Calculated properties

formula & space group & method & vib. free energy (50 K) [meV/atom] & vib. free energy (100 K) [meV/atom] & vib. free energy (200 K) [meV/atom] & vib. free energy (298 K) [meV/atom] & vib. free energy (600 K) [meV/atom] & vib. free energy (1000 K) [meV/atom] \\
\hline
Ca2SnTe3 (calcium tin telluride) & Immm, #71 & r2SCAN+rVV10 & 19 & 12 & -17 & -57 & -225 & -507 \\
Ba2 Cu1 O1 P1 & P21/m, #11 & DFT-r2SCAN & 29 & 24 & 2 & -31 & -174 & -423 \\
BaCaGe (barium calcium germanide) & P4/nmm, #129 & DFT-r2SCAN & 20 & 13 & -15 & -55 & -221 & -501 \\
Ba2CaPd3O6 (barium calcium palladium oxide) & Fmmm, #69 & DFT-r2SCAN & 52 & 49 & 35 & 13 & -94 & -292 \\
CsLuCdTe3 (cesium lutetium cadmium telluride) & Cmcm, #63 & r2SCAN+rVV10 & 15 & 5 & -28 & -74 & -258 & -562 \\
Ca3P4 (calcium phosphide) & Fdd2, #43 & DFT-r2SCAN & 40 & 37 & 23 & -1 & -116 & -327 \\
C6H6Li2O6 & C2/m, #12 & r2SCAN+rVV10 & 176 & 175 & 169 & 160 & 107 & -5 \\
Ta2AlC MAX phase & P63/mmc, #194 & DFT-r2SCAN & 57 & 55 & 43 & 22 & -78 & -267 \\